First-principles data

amorphous HfO2 with 6.7 OH per nm², reaction SiH3(nBu) → SiH2(nBu)* + H* (with one of the surface's OH pulled off it and onto the Si in the product's settled form, so that the unit has no bond to the surface; SiH3(nBu) = butylsilane), 1.19 nm² cell
functional: r2SCAN+rVV10
remark: one patch of a glass that a learned potential made
Si–O separation at the saddle point for the bond that forms: 1.73 Å
H–Hf separation at the saddle point for the bond that forms: 1.95 Å
dTS(Si–H) of the bond cleaved in the reaction: 2.33 Å
lower bound on the magnitude of the imaginary vibrational frequency at the transition state: 98 cm^-1

clean ruthenium (0001) surface, tris(acetylacetonato)rhodium adsorbed, lateral cell area: 1.57 nm²
functional: r2SCAN+rVV10
remark: crowded by its periodic images; the adsorbed molecule has a nearly broken bond
change in the surface-normal dipole moment per cell on adsorption, positive if its positive end is on the vacuum side: 1.41 e Å
ΔΦ: -1.66 eV
ZPVE contribution to the adsorption energy: -0.21 eV
adsorption entropy ΔS_ads at 250 °C and 1 bar, harmonic approximation: -282 J/(mol K)

bare W(110), reaction C6H5* + H2O → C6H6 + OH* at a full inhibitor layer of C6H6 (bound by C6H6 → C6H5* + ½ H2; 2.7 per nm²), 1.48 nm² cell
functional: optB88-vdW//r2SCAN+rVV10
remark: r2SCAN+rVV10 missed its lab check on layers' densities and losses; includes a rearrangement of the surface
barrier height measured from the adsorbed state: 0.11 eV

a-Al2O3 with an OH site density of 7.2 sites/nm², reaction [C8H11O2Si]* + Mo(CO)6 → [C8H11O2Si]Mo(CO)5* + CO at a full inhibitor layer of trimethoxy(phenyl)silane (bound by SiPh(OMe)3 + H* → SiC8H11O2* + CH4O; 1.8 per nm²), less one molecule per cell,, lateral cell area: 1.11 nm²
functional: HSE06-D3(BJ)//r2SCAN+rVV10
remark: not checked against measurements; one patch of a glass that a learned potential made; the slab has a lower form
saddle-point energy relative to the isolated reactants: 0.71 eV
barrier height measured from the adsorbed state: 1.57 eV
energy of the adsorbed products relative to the separated reactants: 0.12 eV
reaction energy between isolated reactants and isolated products: 0.34 eV

bare TiN(100) slab, dimethylbis(methylcyclopentadienyl)hafnium adsorbed, 10 Pa gas pressure, 1.78 nm² cell
functional: transition-state theory on optB88-vdW//r2SCAN+rVV10
remark: not checked against measurements
log10 θeq of the intact molecule at 250 °C, neglecting reactions: -3.3

clean copper (111) surface, reaction C2F3O2* + H2 → CF3COOH + H* at a full inhibitor layer of CF3COOH (bound by CF3COOH → C2O2F3* + ½ H2; 6.1 per nm²), 10 Pa gas pressure, 1.48 nm² cell
functional: transition-state theory on rev-vdW-DF2//r2SCAN+rVV10
remark: r2SCAN+rVV10 missed its lab check on layers' densities and losses
activation energy for reaction out of the adsorbed state from the Arrhenius equation at 250 °C: 0.52 eV
lg(k/s⁻¹) for the reaction starting from the adsorbed state, 250 °C: 7.8
decadic logarithm of the reverse reaction rate constant, k in s⁻¹, at 250 °C: 6.8
log10 of the reaction probability at 250 °C: -9.6

β-Si3N4(0001) with 6.0 OH and 6.0 NH per nm², carrying the product of O-H* + Mo(NtBu)2(NMe2)2 → O-Mo(NtBu)2(NMe2)* + HNMe2, reaction Mo(NtBu)2(NMe2)* + H2 → MoH(NtBu)(NHtBu)(NMe2)*, 1.50 nm² cell, gas at 10 Pa
functional: transition-state theory on rev-vdW-DF2//r2SCAN+rVV10
remark: not checked against measurements; a lower path may exist; the precursor's own reaction is doubtful; the slab has a lower form; with estimated vibrations
lg(k/s⁻¹) for the reaction starting from the adsorbed state, 250 °C: -4.0

amorphous SiO2 with 4.1 OH per nm², tris(methylcyclopentadienyl)yttrium adsorbed, 1.45 nm² cell
functional: transition-state theory on HSE06-D3(BJ)//r2SCAN+rVV10
remark: not checked against measurements; one patch of a glass that a learned potential made; the slab has a lower form
Arrhenius activation energy for molecular desorption (250 °C): 1.30 eV
150 °C rate constant for desorption as the intact molecule, as log10(k/s⁻¹): 3.9
250 °C rate constant for desorption as the intact molecule, as log10(k/s⁻¹): 6.9
350 °C rate constant for desorption as the intact molecule, as log10(k/s⁻¹): 8.9
450 °C rate constant for desorption as the intact molecule, as log10(k/s⁻¹): 10.3

(110) face of molybdenum with a half monolayer of atomic oxygen adsorbed in threefold hollow positions (2×1 periodicity), MoO2Cl2 adsorbed on a full inhibitor layer of aniline (bound by aniline → C6H6N* + ½ H2; 3.9 per nm²), less one molecule per cell,, 10 Pa gas pressure, 1.82 nm² cell
functional: transition-state theory on optB88-vdW//r2SCAN+rVV10
remark: not checked against measurements; with estimated vibrations
log10 θeq of the intact molecule at 400 °C, neglecting reactions: -0.6